First-principles data

Ba₄AgZn₃ (space group Pmm2)
functional: r2SCAN
bulk elastic modulus: 22 GPa